DFT results

formula, space group, case, functional, remark, result
mitrofanovite Pt3Te4, -, "(10-11) surface, 3.4 Å film", DFT (PBEsol), -, average DOS within approximately ±0.2 eV of the Fermi level 0.308 states/eV per atom
tetragonal WZrTe8, "P422, No. 89", "(110) surface, 13.7 Å film", DFT (PBEsol), -, average DOS within approximately ±0.2 eV of the Fermi level 0.355 states/eV per atom
tetragonal MoGeSi, "I4mm, No. 107", "(100) surface, 6.6 Å film", DFT (PBE), -, average DOS within approximately ±0.2 eV of the Fermi level 0.773 states/eV per atom
CaAgZn, C2/m, "(001) surface, 21.1 Å film", optB88-vdW, -, average DOS within approximately ±0.2 eV of the Fermi level 0.537 states/eV per atom
tetragonal ordered Si1.5Ge0.5C, "I-4m2, No. 119", "(100) surface, 4.9 Å film", DFT (PBE), -, average DOS within approximately ±0.2 eV of the Fermi level 0.309 states/eV per atom
rock-salt TiN, Fm-3m, "(001) surface, 10.6 Å film", revPBE, -, average DOS within approximately ±0.2 eV of the Fermi level 0.431 states/eV per atom
RuB2, Pmmn, -, DFT (LDA), -, average DOS within approximately ±0.2 eV of the Fermi level 0.217 states/eV per atom
orthorhombic ordered W0.5Mo0.5Ge0.5Si1.5, "Amm2, No. 38", "(010) surface, 9.2 Å film", DFT (PBEsol), doubtful, average DOS within approximately ±0.2 eV of the Fermi level 0.524 states/eV per atom
L12 FeNi3, -, "(111) surface, 8.2 Å film", vdW-DF-C09, -, average DOS within approximately ±0.2 eV of the Fermi level 0.868 states/eV per atom; electron spin polarization in an energy window around E_F -67.70 %; maximum atom-resolved spin moment 2.902 μ_B
zinc-blende BiGa, -, "(110) surface, 13.4 Å film", revPBE+D3(BJ), doubtful, average DOS within approximately ±0.2 eV of the Fermi level 0.042 states/eV per atom
PdTa2S3Se3, Cm, "sheet, 2 layers", DFT (r2SCAN), -, average DOS within approximately ±0.2 eV of the Fermi level 0.132 states/eV per atom
orthorhombic CSi2, "Imma, No. 74", "(110) surface, 3.8 Å film", DFT (PBEsol), -, average DOS within approximately ±0.2 eV of the Fermi level 0.457 states/eV per atom